Calculated properties

Within hybrid DFT (HSE06), the neutral H interstitial (Hᵢ) in NbTaK₂O₆ (space group No. 123) (periodic cell with 40 atoms) is found to have a calculated largest energy gap near the Fermi level of 2.620 eV and a calculated E_LUMO − E_HOMO of 0.000 eV. In experiments on undoped KTa0.5Nb0.5O3 (alloy), the band gap is 3.6 eV.
A neutral As vacancy (site 2 of 2) in Ga5P3As2 (space group Cm) (30-atom cell, from the pure elements) was studied in MACE-MPA-0 (machine-learned potential), where its defect formation enthalpy ΔHf equals 2.46 eV.